Calculated properties

According to HSE06, V_O + 2 N (replacing 2 O beside the vacancy) near the a-InGaZnO₄/a-SiO₂ interface (model no. 2) (within non-crystalline InGaZnO₄, 1.3 Å from interface no. 2) (remark: one site in one model; the defect moves or rebonds away from this site; this method missed its lab check) has an A_iso(14N) of the atom with the highest spin population, q = +4 of 15.9 MHz. According to HSE06, an O vacancy whose neighbors include 2 N in place of 2 O, near the interface of a-Al₂O₃ on a-InGaZnO₄ (within non-crystalline Al₂O₃, 2.0 Å from interface no. 1) (remark: one site in one model; this method missed its lab check) has an A_iso(14N) of the atom with the highest spin population, q = +3 of 34.0 MHz. At the HSE06 level, an O vacancy whose neighbors include 2 N in place of 2 O, near the interface of a-HfO₂ on a-InGa₃Zn₂O₈ (within non-crystalline InGa₃Zn₂O₈, 0.7 Å from interface no. 1) (remark: one site in one model; the defect moves or rebonds away from this site; this method missed its lab check) shows an A_iso(14N) of the atom with the highest spin population, q = +4 of 26.1 MHz. According to HSE06, V_O–N complex near the a-HfO₂/a-In₂O₃ interface (within non-crystalline HfO₂, 5.4 Å from interface no. 1) (remark: one site in one model; this method missed its lab check) has an A_iso(14N) of the atom with the highest spin population, q = 0 of 19.8 MHz.